DFT results

Compound & Symmetry & Case & Functional & Lowest optical phonon at the zone centre (negative if imaginary) [cm⁻¹] \\
\hline
ordered MgSi$_{0.25}$Ge$_{0.75}$ & #38 & - & PET-OMat-S (machine-learned potential) & 36.82 \\
ZnSn$_3$O$_4$ & #99 & - & MACE-MPA-0+D3(BJ) (machine-learned potential) & 19.21 \\
FeTe & - & 2D sheet & PBEsol & 84.60 \\
Ir$_2$PtNi & #156 & - & PET-OMat-S (machine-learned potential) & 55.24 \\
ordered Cd$_{0.5}$Zn$_{0.5}$Se & #186 & +1.5% biaxial strain in the (0001) plane & PET-OMat-S (machine-learned potential) & 32.75 \\
Al2NP & P3m1 & at 15 GPa & PBE+D3 & 137.6 \\
CsCdClI$_2$ & #47 & - & PET-OMat-S (machine-learned potential) & 18.24 \\
ordered Sn$_{0.125}$Si$_{0.875}$C & #160 & - & PET-OMAD-S+D3(BJ) (machine-learned potential) & 72.92 \\
PtOS & #129 & on the lattice of ZrOS & WC & -372.9 \\
CdBeSeTe & #25 & - & PBE & 65.57 \\
MgCdZn2O4 & P3m1 & - & SevenNet-l3i5 (machine-learned potential) & 50.11 \\
NaLaHf2O6 & P4/mmm & - & PBEsol & -70.32 \\